Calculated properties

DFT-HSE06 gives Cr incorporated on the Si sublattice in 3C-carborundum [F-43m] (3C polytype, charge 0, spin 1, about Td symmetry, nucleus: Si with 4 C at 1.88 to 1.89 Å, 3.09 Å from the atom with the most spin, mean of 12 alike) (remark: the isotropic part lacks core polarization) a principal ²⁹Si hyperfine value (smallest in size) of -13.1 MHz, a principal ²⁹Si hyperfine value (middle in size) of -13.3 MHz and a principal ²⁹Si hyperfine value (largest in size) of -16.4 MHz. DFT-HSE06 gives vanadium (V, which isn't a vacancy) on Hf's site in HfSiO4 [I41/amd] (charge -1, spin 1, about Cs symmetry, nucleus: Si with 4 O at 1.62 to 1.63 Å, 2.85 Å from the atom with the most spin) (remark: the isotropic part lacks core polarization) a principal ²⁹Si hyperfine value (smallest in size) of -0.15 MHz, a principal ²⁹Si hyperfine value (middle in size) of -0.34 MHz and a principal ²⁹Si hyperfine value (largest in size) of -2.25 MHz. DFT-HSE06 gives a complex of a substitutional Te impurity and a substitutional Te impurity in Si (elemental silicon) (charge +1, spin 1/2, about C3v symmetry, nucleus: Si with 3 Si at 2.33 to 2.35 Å and 1 Te at 2.57 Å, 4.88 Å from the atom with the most spin, mean of 3 alike) (remark: probably depends on the cell's size; the isotropic part lacks core polarization) a principal ²⁹Si hyperfine value (smallest in size) of -1.10 MHz, a principal ²⁹Si hyperfine value (middle in size) of -1.11 MHz and a principal ²⁹Si hyperfine value (largest in size) of -3.53 MHz. DFT-HSE06 gives La on Hf's site next to Si on Hf's site in monoclinic HfO2 [P21/c] (charge 0, spin 1/2, about C1 symmetry, nucleus: Si with 5 O at 1.67 to 1.84 Å, part of the defect, 2.99 Å from the atom with the most spin) (remark: a lower, rearranged state exists; the isotropic part lacks core polarization) a principal ²⁹Si hyperfine value (smallest in size) of 15.7 MHz, a principal ²⁹Si hyperfine value (middle in size) of 16.5 MHz and a principal ²⁹Si hyperfine value (largest in size) of 17.2 MHz. DFT-HSE06 gives a complex of Al incorporated on the Si sublattice and Al incorporated on the Si sublattice in sinoite (disilicon dinitride oxide) (charge -1, spin 1/2, about C1 symmetry, nucleus: Si with 1 O at 1.63 Å and 3 N at 1.71 to 1.73 Å, 4.33 Å from the atom with the most spin) (remark: the isotropic part lacks core polarization) a principal ²⁹Si hyperfine value (smallest in size) of -3.57 MHz, a principal ²⁹Si hyperfine value (middle in size) of -3.65 MHz and a principal ²⁹Si hyperfine value (largest in size) of -5.50 MHz.